Calculated properties

| Crystal | Symmetry | Case | Theory | Remark | Effective mass of electrons [m₀] |
|---|---|---|---|---|---|
| W3Se3S2Te | Cm | - | vdW-DF3-opt1 | - | 0.59 |
| PbSnS2 | Amm2 | - | LDA | - | 0.20 |
| Zn3Ga3Si2TaO14 | P321 | constrained to the Zn3Al3Si2TaO14 lattice | AK13 | - | 0.44 |
| ordered In0.375Ga0.625P0.75As0.25 | R3m | - | r²SCAN | - | 0.15 |
| silicon diselenide (SiSe2) | C2/c | - | r²SCAN | - | 0.45 |
| NaAlSiO4 | I-4 | - | vdW-DF2 | - | 0.48 |
| In3GaSe4 | R3m | -1% biaxial strain in the (0001) plane | rev-vdW-DF2 | - | 0.07 |
| ordered CdS0.8Te0.2 | I-4 | - | LDA | - | 0.10 |
| KBa2BiO5 | Immm | -1.5% (010) biaxial strain | HSE | - | 0.67 |
| zirconium molybdate (ZrMo2O8) | P-3m1 | uniaxial ε_[1-100] = +2%, ε⊥ = 0 | r2SCAN+D3(BJ) | - | 0.86 |
| stannous oxide (SnO) | Cmce | at 4 GPa | rev-vdW-DF2 | - | 0.23 |
| SbIn3S6 | P21/m | - | GGA-PBEsol | - | 0.36 |
| C4Cl6 | C2/m | - | PBEsol+D3(BJ) | - | 1.78 |
| Bi2S2Se | R-3m | - | rev-vdW-DF2 | - | 0.17 |
| MgAl2PbO6 | R3 | - | optPBE-vdW | - | 0.33 |
| C6H4BCl3N2Se | C2/m | at 3 GPa | LDA | doubtful | 2.60 |
| C8H8BrNSe2 | P21 | at 2 GPa | HSE06+D3(BJ) | - | 1.91 |
| AuBGeS4 | I-4 | - | GGA-PBEsol | - | 0.27 |
| CaAg2SnTe4 | I-42m | - | mBJ | - | 0.35 |
| KTlO | C2/m | +0.8% uniaxial deformation along [100] | r²SCAN | - | 0.41 |
| CsNa2AsSe4 | I-42m | - | HSE | - | 0.76 |
| CdMnTe2 | Cm | ε_biax = +2% in the (001) plane, all other strains zero | r²SCAN | - | 0.16 |
| KRhSe2 | R-3m | +1% uniaxial deformation along [0001] | GGA-PBEsol | - | 0.28 |
| C14H12Cl6Si2 | P-1 | at 0.5 GPa | HSE06+D3 | doubtful | 2.10 |